DFT results

According to PET-OMat-S (machine-learned potential), a neutral He interstitial defect in Si6Ge5C (Cm, no. 8) (36-atom cell, from the pure elements) has a formation energy E_f of 1.06 eV.
According to PET-MAD-S 1.6 (machine-learned potential), a neutral Hf self-interstitial in Hf2Zr2CN2 (R3m, no. 160) (28-atom cell, from the pure elements) has a formation energy E_f of 6.81 eV.
According to SevenNet-0 (machine-learned potential), a neutral O self-interstitial in LiNbO3-type lithium metatantalate (40-atom cell, from the pure elements) has a formation energy E_f of 1.74 eV.
At the DFT (LDA) level, neutral antisite Mo on the Ti sublattice in TiMoS2Se2 (P-6m2, no. 187) (24-atom cell, from the pure elements) (remark: doubtful: it includes the strain energy of another functional's geometry) shows a formation energy E_f of 1.65 eV.
At the DFT (r2SCAN) level, neutral antisite Cu on the Mo sublattice (next to 8 Al and 2 Cu) in Mo2CuNiAl8 (P4/mmm, no. 123) (24-atom cell, from the pure elements) (remark: doubtful: it includes the strain energy of another functional's geometry) shows a formation energy E_f of 2.14 eV.
At the PBE+D3(BJ) level, neutral antisite In on the Ga sublattice in InGaAl2O6 (R3, no. 146) (40-atom cell, from the pure elements) (remark: doubtful: it includes the strain energy of another functional's geometry) shows a formation energy E_f of 1.09 eV.
According to DFT-PBEsol, neutral antisite S on the P sublattice in Nb4C2PS (P-6m2, no. 187) (under +2.4% of biaxial strain in the (0001) plane, 32-atom cell, from the pure elements) (remark: doubtful: it includes the strain energy of another functional's geometry) has a formation energy E_f of -0.25 eV.
According to DFT-PBE, a neutral C-on-Si antisite (next to 2 C) in Si4C3Ge (P-4m2) (32-atom cell, from the pure elements) (remark: doubtful: it includes the strain energy of another functional's geometry) has a formation energy E_f of 1.25 eV.
At the DFT (r2SCAN) level, a neutral N self-interstitial in HfZr3CN3 (R3m, no. 160) (32-atom cell, from the pure elements) shows a formation energy E_f of 2.64 eV.
According to SevenNet-l3i5 (machine-learned potential), a neutral Se-on-Te antisite (site 2 of 3) in V2SeTe3 (P3m1) (24-atom cell, from the pure elements) (remark: doubtful: it includes the strain energy of another functional's geometry) has a formation energy E_f of -0.68 eV.
According to DFT-PBE, a neutral Ge vacancy (site 2 of 3) in SnGe3Si8 (P3m1, no. 156) (36-atom cell, from the pure elements) (remark: doubtful) has a formation energy E_f of 3.23 eV.
At the r2SCAN+D4 level, a neutral Li vacancy in stage-1 LiC6 (42-atom cell, Li-rich) (remark: doubtful: it includes the strain energy of another functional's geometry) shows a formation energy E_f of 0.34 eV.
According to PET-MAD-S 1.6 (machine-learned potential), neutral antisite Ta on the Zr sublattice in ZrTaC2 (P4/mmm, no. 123) (32-atom cell, from the pure elements) has a formation energy E_f of 0.50 eV.
At the DFT-PBEsol level, a neutral O vacancy (site 2 of 4) in GeSiO4 (P21, no. 4) (24-atom cell, from the pure elements) shows a formation energy E_f of 3.05 eV.
According to DFT-PBE, a neutral O vacancy (4-fold site) in monoclinic zirconium oxide (P21/c, no. 14) (24-atom cell, O-rich) has a formation energy E_f of 6.00 eV.
According to optB88-vdW, a neutral Se vacancy in PdSeS (P21/c, no. 14) (24-atom cell, from the pure elements) has a formation energy E_f of 1.42 eV.
At the PET-OMat-S (machine-learned potential) level, a neutral Tl self-interstitial in TlAlPAs (P3m1, no. 156) (36-atom cell, from the pure elements) shows a formation energy E_f of 2.10 eV.
At the DFT-PBEsol level, a neutral In vacancy in Y2GaInN4 (R-3m, no. 166) (32-atom cell, from the pure elements) (remark: doubtful) shows a formation energy E_f of 5.51 eV.
At the PET-OMat-S (machine-learned potential) level, a neutral Ga vacancy (site 4 of 6) in Ga3P2As (Cm, no. 8) (36-atom cell, from the pure elements) shows a formation energy E_f of 3.50 eV.
According to AM05, neutral antisite Li on the Ga sublattice in Li2GaAlTe4 (I-4, no. 82) (32-atom cell, from the pure elements) (remark: doubtful: it includes the strain energy of another functional's geometry) has a formation energy E_f of 1.39 eV.
At the MACE-MPA-0 (machine-learned potential) level, a neutral Zr vacancy (site 2 of 4) in Hf4Zr4C3N5 (P1, no. 1) (32-atom cell, from the pure elements) shows a formation energy E_f of 4.31 eV.
According to SCC-DFTB+LJ (tight binding), a neutral lattice vacancy (site 1 of 2) in 2H graphite (carbon) (48-atom cell, from the pure elements) (remark: doubtful: it includes the strain energy of another functional's geometry) has a formation energy E_f of 8.33 eV.
At the DFT-PBEsol level, a neutral Se-on-Bi antisite in NaBiSe2 (R3m) (32-atom cell, from the pure elements) shows a formation energy E_f of 1.68 eV.
According to DFT-PBEsol, a neutral Ag vacancy (next to 12 Ag) in Ag3In (P-3m1, no. 164) (36-atom cell, Ag-rich) has a formation energy E_f of 1.11 eV.
At the DFT (r2SCAN) level, a neutral F interstitial defect in Si (elemental silicon) (I41/amd, no. 141) (under -0.8% of biaxial strain in the (001) plane, 32-atom cell, from the pure elements) (remark: doubtful: it includes the strain energy of another functional's geometry) shows a formation energy E_f of -1.32 eV.
According to PET-MAD-S 1.6 (machine-learned potential), a neutral In vacancy (site 2 of 4) in In4GaAlP6 (P1, no. 1) (36-atom cell, from the pure elements) has a formation energy E_f of 4.48 eV.
At the PET-OMat-S (machine-learned potential) level, a neutral Ni vacancy (site 4 of 4) in FePtPd2Ni4 (Pmm2, no. 25) (under -0.5% of biaxial strain in the (010) plane ({100} on the underlying tetragonal axes), 32-atom cell, from the pure elements) shows a formation energy E_f of 1.32 eV.
At the DFT-PBE level, a neutral C self-interstitial in TiNbAlC (P-3m1, no. 164) (32-atom cell, from the pure elements) shows a formation energy E_f of 1.12 eV.
At the r2SCAN+D3(BJ) level, a neutral N interstitial defect in Ti8C5 (R-3m, no. 166) (26-atom cell, Ti-rich) shows a formation energy E_f of -4.24 eV.
At the DFT-PBE level, a neutral Sb vacancy (site 1 of 2) in In4AsSb3 (P-4m2, no. 115) (32-atom cell, from the pure elements) (remark: doubtful) shows a formation energy E_f of 1.92 eV.
According to SevenNet-l3i5 (machine-learned potential), a neutral K vacancy in KNaTiO3 (C2/c, no. 15) (36-atom cell, from the pure elements) has a formation energy E_f of 3.01 eV.
At the DFT-PBE level, a neutral N vacancy (next to 2 Ge and 1 Si) in Ge5SiN8 (I-4, no. 82) (28-atom cell, from the pure elements) (remark: doubtful: it includes the strain energy of another functional's geometry) shows a formation energy E_f of 3.15 eV.